DFT results

With DD-PBE0 on HSE06 geometries, we obtain for a pair made of substitutional Ga on the Al site and the Al vacancy in wurtzite AlN (space group P6<sub>3</sub>mc, no. 186) (charge 0, spin 3/2, about Cs symmetry, nucleus: N with 2 Al at 1.86 Å and 1 Ga at 1.92 Å, 3.44 Å from the atom with the most spin) a ¹⁴N isotropic hyperfine coupling constant of 11.5 MHz, a dipolar hyperfine coupling T of ¹⁴N (A∥ = A<sub>iso</sub> + 2T) of 10.7 MHz, an e²Qq/h (¹⁴N) of 4.19 MHz and a ∫(ρ↑ − ρ↓) dV over the atom's Voronoi cell of 0.695 electrons.
With DFT (PBEsol), we obtain for one monolayer of SnGeS<sub>2</sub> in the SnS structure type, oriented with Ge,S above and Sn,S below (geometry optimization started from a polar phase) (remark: not checked against measurements) a cation effective charge over the full polar displacement of 4.6 e.
With r2SCAN+rVV10, we obtain for a free-standing α-PbO<sub>2</sub>-type (Pbcn) GeO<sub>2</sub>(110) slab with 4 cation layers (indexed with a = 4.3 Å, b = 5.3 Å, c = 4.8 Å, coverage of 2 HF per 33 Å² on each surface) (remark: not checked against measurements) a surface energy per unit area (mean of both faces, relative to the crystal and free HF at 0 K) of -0.52 J m⁻², a formation energy from bulk rutile (P42/mnm) and free HF molecules at 0 K of -32.1 meV per cation, a parent-crystal energy referenced to the bulk P42/mnm rutile phase of 99.7 meV per cation and an energy of adsorption on the initially bare film, per HF (negative when energetically favoured) of -2.266 eV.
With r2SCAN with HSE06 band edges, we obtain for substitutional Pb on the Ba site in rhombohedral TiBaO<sub>3</sub> (space group R3m, no. 160) (remark: spin-orbit coupling matters here, and is left out; the host's gap is unsure) a transition level ε(0/2+) measured from the VBM of 0.60 eV and a transition level ε(0/2+) measured down from the CBM of 3.36 eV.
Calculations on the W_n cluster (n = 6) on silylated α-cristobalite SiO<sub>2</sub>(101) (OSiMe3 coverage 2.4 nm⁻², OH coverage 2.4 nm⁻²) (most stable structure located, not reacted with the substrate) with r2SCAN+rVV10 (remark: this method missed its lab check; may include a change of the surface itself; an atom lies within the surface; includes the cost of raising sunken adatoms to the surface; rests on an intact structure that is metastable against reacting with the surface) yield a binding energy per atom relative to isolated adatoms (positive = bound) of 4.12 eV and a ΔE for detaching one adatom to infinite separation on the surface of 5.65 eV.
With HSE06 hybrid DFT, we obtain for In on Se's site in free-standing monolayer 1T-PtSe2 (remark: such values missed their lab check) a transition level ε(0/+) measured from the VBM of 0.48 eV, a transition level ε(0/+) measured down from the CBM of 1.50 eV, an ε(+1/0) − E<sub>vac</sub> of -5.65 eV, a transition level ε(-/0) measured from the VBM of 1.27 eV, a transition level ε(-/0) measured down from the CBM of 0.71 eV and an ε(0/-1) − E<sub>vac</sub> of -4.86 eV.
Calculations on the reaction 26 HfSi(s) + Hf(N(CH3)2)3Cp(g) → 13 HfSi2(s) + 11 HfC(s) + 3 HfN(s) + 23/2 H2(g) with r2SCAN+rVV10//rev-vdW-DF2 (remark: this method missed its lab check, putting depositions too far uphill) yield a reaction energy from total electronic energies of -8.19 eV, a reaction free energy ΔG(T = 200 °C, p<sub>i</sub> = 1 bar for each gas) of -16.69 eV, a reaction free energy ΔG(T = 300 °C, p<sub>i</sub> = 1 bar for each gas) of -17.85 eV and a reaction free energy ΔG(T = 400 °C, p<sub>i</sub> = 1 bar for each gas) of -19.06 eV.
Calculations on Al(acac)(CH<sub>3</sub>)<sub>2</sub>(ads) → Al(CH<sub>3</sub>)<sub>2</sub>(ads) + acac(ads) on Cu(111) (acac: acetylacetonate) with rev-vdW-DF2 (remark: DFT didn't follow the whole path) yield a transition-state Al–O bond length for the bond being broken of 3.17 Å, an abs(ν<sub>imag</sub>) at the TS, rigid slab of 66 cm⁻¹, a net adsorbate charge at the transition state from Bader analysis of -0.18 e and a zero-point vibrational energy correction to the forward reaction barrier of -0.06 eV.
With RPBE//r2SCAN+rVV10, we obtain for the removal of one surface atom as Si(g) on H-terminated 4H-SiC(000-1) (one H per top C atom) after adsorption of 1.0 O per nm² (cell area 0.98 nm²) (remark: not checked against measurements; a rebuilt layer, which a real surface needn't reach; an upper bound; on the hexagonally stacked one of this polytype's two terraces) a removal energy at the easiest site found, with any ligands taken from the surface of 7.70 eV.
Calculations on the reaction N-H* + Ti(OiPr)4 → N-Ti(OiPr)3* + iPrOH (first ligand exchange) on NH-terminated TiN(111) with NH at every N site of the next layer (surface supercell of 0.93 nm²) with transition-state theory on rev-vdW-DF2//r2SCAN+rVV10 (remark: r2SCAN+rVV10 missed its lab check on barriers; a higher saddle may lie on the way; crowded by its periodic images; the products lie above the transition state) yield a log10 of the rate coefficient in s⁻¹ for crossing the barrier out of the adsorbed state at 100 °C of 2.1, a log10 of the rate coefficient in s⁻¹ for crossing the barrier out of the adsorbed state at 200 °C of 4.3, a log10 of the rate coefficient in s⁻¹ for crossing the barrier out of the adsorbed state at 300 °C of 5.8 and a log10 of the rate coefficient in s⁻¹ for crossing the barrier out of the adsorbed state at 400 °C of 6.8.
Calculations on substitutional Fe on the Ga site in monoclinic Ga<sub>2</sub>O<sub>3</sub> (octahedral Ga site, charge state +1, 2 unpaired electrons, no free-carrier scattering, 1×10²⁰ cm⁻³, axes b < c < a) with HSE06 (partly with r2SCAN force constants) + T-matrix and Boltzmann transport (remark: the same calculation in r2SCAN missed its lab check on dopants that give free carriers; the defect's scattering is probably a little low; leaves out scattering by the defect's spin or reorientation; the change in the bonds probably reaches beyond the atoms calculated) yield a κ<sub>L</sub> along a at 300 K of 11.8 W/(m K), a b-axis lattice thermal conductivity κ<sub>lat</sub> at 300 K of 18.8 W/(m K) and a lattice thermal conductivity perpendicular to the ab plane at 300 K of 15.8 W/(m K).
Calculations on an In atom (neighbours O at 2.11, 2.12, 2.15, 2.16 and 2.21 Å; nearest metal Ga at 3.00 Å; 5.48 Å from the defect) at an O vacancy holding one H (charge 0; as H on metal; the missing O was bonded to 2 In and 1 Zn; nearest metals In at 1.6 Å, Zn at 2.4 Å, In at 2.4 Å, Ga at 3.0 Å and In at 3.7 Å) in low-density non-crystalline InGaZnO<sub>4</sub> (mass density 4.75 g/cm³) with r2SCAN meta-GGA (remark: a learned potential made the glass; it may ionize in a larger cell; this form is never the stable one in HSE06) yield a s-orbital spin population in the atom's PAW sphere of 0.006 electrons, a p component of the local spin magnetization in the PAW sphere of 0.003 electrons and a local d spin magnetization in the PAW sphere of 0.001 electrons.
Calculations on O transfer to the surface (WOF<sub>4</sub>* → WF<sub>4</sub>* + O*) on the Si-terminated (112) slab of tetragonal WSi<sub>2</sub> with a preadsorbed Cl layer of 6.4 atoms nm⁻² (A = 1.24 nm²) with optB88-vdW//rev-vdW-DF2 (remark: the same calculation in rev-vdW-DF2 missed its lab check on clean surfaces' barriers; the layer has a lower arrangement that the search missed; the saddle has no imaginary mode on a rigid slab; the surface itself rearranges; may include a further rebuilding of the surface) yield an apparent activation barrier, referenced to the gas-phase reactant of 1.11 eV.
With RPBE//rev-vdW-DF2, we obtain for SiH3SiH2SiH2 adsorbed on Si-terminated tetragonal MoSi2(112) precovered with 3.6 (Cp) per nm² (A = 1.65 nm²) (remark: the same calculation in rev-vdW-DF2 missed its lab check on clean surfaces; the layer rearranges into a higher form than its reference, and a lower one may exist; the search may have missed a lower arrangement of the layer) a ΔE<sub>f</sub> [SiH<sub>4</sub>(g)/H<sub>2</sub>(g) reference] of 1.24 eV.
Calculations on a C atom (in C10H14IrO4; bonded to H and 2 C; C-C 1.40 Å) of the adsorbed product of the step O-H* + Ir(acac)3 → O-Ir(acac)2* + Hacac on hydroxylated α-Al<sub>2</sub>O<sub>3</sub>(0001) surface with 15.3 bridging OH groups per nm² (adsorption density 0.73 nm⁻²) with HSE06 ΔSCF on r2SCAN+rVV10 geometries (remark: not checked against measurements; the product may have lower forms) yield a core-level C 1s binding-energy shift (relative to C bonded to H and 2 C in gaseous Ir(acac)3) of -0.70 eV.
Calculations on a single Mo atom adsorbed at the B step edge (triangular microfacet) of Ti(0001) with RPBE (remark: the same calculation in r2SCAN+rVV10 missed its lab check on metal adatoms; the adatom is metastable, as it's lower once it enters or rearranges the surface) yield an E<sub>ad</sub> at the lower side of the step edge (isolated-atom reference, negative = stable) of -5.137 eV.
Calculations on cadmium impurity atoms dissolved in TiB<sub>2</sub> (space group P6/mmm, no. 191) (chemical potentials bounded by the elemental phases or spontaneous vacancy formation, competing compounds not considered) with optB86b-vdW on r2SCAN geometries (remark: not checked against measurements; may not be converged with the cell's size; this route is in doubt) yield a Ti-rich equilibrium activation enthalpy of interstitial diffusion, with its most stable site as the zero of energy of 8.81 eV and a B-rich equilibrium activation enthalpy of interstitial diffusion, with its most stable site as the zero of energy of 11.84 eV.
Calculations on an O atom (bonded to 2 In, 1 Ga and 1 Zn; 3.52 Å from the defect) at interstitial H (charge -1; as a hydroxyl; nearest metals Ga at 2.4 Å, Ga at 2.5 Å, In at 2.6 Å, Ga at 2.8 Å and In at 3.2 Å) in a-In–Ga–Zn–O with cation ratio In:Ga:Zn = 2:3:1 with LAK on r2SCAN geometries (remark: such values missed their lab check; a learned potential made the glass; the structure isn't a minimum in HSE06; metals trap two of the electrons, and in HSE06 such forms are almost never as stable as charge +1) yield a C_Q(¹⁷O) of 2.18 MHz.
With LAK ΔSCF on r2SCAN geometries, we obtain for a Zn atom (with a share of the trapped electrons; neighbours O at 1.97, 2.11 and 2.30 Å; nearest metal Ga at 2.44 Å; 2.33 Å from the defect) at interstitial H (charge -1; as a hydroxyl; nearest metals Zn at 2.2 Å, Zn at 2.3 Å, Ga at 2.4 Å, Ga at 2.5 Å and Zn at 2.6 Å) in amorphous gallium-zinc oxide (1:1 Ga:Zn) (remark: not checked against measurements; a learned potential made the glass; metals trap two of the electrons; includes a lasting rearrangement of the glass; without the cell's charged background, about 0.2 eV higher per unit of positive charge) a Zn 2p core-level binding energy shift relative to the Zn average in the defect-free film of 0.68 eV.
With r2SCAN ΔSCF on HSE06 geometries, we obtain for an O atom (bonded to 1 Ga at 1.80 Å, 1 In at 2.07 Å and 1 Zn at 2.16 Å; 4.2 Å from the defect's centre; 5.0 Å into the amorphous InGaZnO4 from the interface) at C on O's site with added H (charge +7; 2.8 Å into the amorphous InGaZnO4 from the interface) in a stack of amorphous Al<sub>2</sub>O<sub>3</sub>/amorphous InGaZnO<sub>4</sub> heterostructure (remark: atoms' shifts narrowly missed their lab check; one small model of the interface; includes a wider rearrangement of the stack; an unsure alignment; atoms move off their sites) an O 1s core-level shift (CLS) referenced to the same atom in the defect-free cell of 1.09 eV.
Calculations on the etch step *In + *AsH2 + HBr(g) → *In-Br + AsH3(g) (HBr turning AsH2 into AsH3; once the site has reacted with 2 HBr) on InAs(110) (clean surface) (in-plane cell area of 1.57 nm²) with r2SCAN+rVV10 (remark: not checked against measurements; a higher saddle may lie on the way; a lower path may exist; includes a rearrangement after desorption; the saddle covers only a later part of the step) yield an overall reaction barrier, taken as the greatest climb from any state to a later one on the energy profile including desorption of 0.54 eV.
With r2SCAN meta-GGA, we obtain for a Si•(O₂Si) dangling bond near the Si(111)/SiO<sub>2</sub> boundary (1.4 Å into the amorphous SiO2 from interface 1, total charge 0, reaction: Si• + H2 → Si-H + H) (remark: one path at one site in one model; an end point may not be fully relaxed; the same calculation in HSE06 missed its lab check) an asymptotic reaction energy (separated reactants to separated products) of 0.83 eV.
Calculations on an O atom (neighbours Ga at 1.93 Å (which has 5 O), Zn at 2.00 Å (4 O), In at 2.10 Å (5 O)) in amorphous In-Ga-Zn oxide (In:Ga:Zn = 2:1:2) (defect-free, quenched sample 7, 1 eV broadening, energy scale calibrated to ZnO's measured peak) with LAK with a full core hole on r2SCAN geometries (remark: such values missed their lab check; a learned potential made the glass) yield a X-ray absorption onset E<sub>onset</sub> at the O K edge (0.25 Mb criterion) of 531.69 eV, a centroid energy of the O K-edge absorption spectrum between 528 and 548 eV of 538.65 eV, a 1st peak energy in O K-XANES (of 3 peaks) of 534.1 eV, an energy of the 2nd of 3 peaks in the O K-edge XANES of 538.1 eV and an O K-edge XAS peak energy E<sub>peak</sub> (3rd of 3) of 540.5 eV.
Calculations on Cl interstitial in an amorphous In-Ga mixed oxide (In:Ga = 1:1 by moles of metal) (at a site hosting a chloride anion at q = -1, Cl coordinated to two In (2.43 Å, 2.95 Å), E<sub>F</sub> = E<sub>C</sub>, ½Cl<sub>2</sub> reference) with DD-PBE0 (remark: a learned potential made the glass; not checked against measurements; one site in one model) yield a formation energy at charge -1 of -1.13 eV.